monoclinic HfO2 (space group P21/c), Cu–Sc defect pair (Cu_i–Sc_Hf), charge -1, spin 1/2, about C1 symmetry, nucleus: O with 4 Hf at 2.12 to 2.30 Å, 2.9 Å from the atom with the most spin; r2SCAN on HSE06 geometries (remark: this charge is never the stable one); ¹⁷O nuclear quadrupole coupling e²Qq/h -0.46 MHz; ∫(ρ↑ − ρ↓) dV over the atom's Voronoi cell 0.064 electrons